[PET-OMat-S (machine-learned potential)] AuCuIn in I4mm, #107: formation energy = -0.1 eV per atom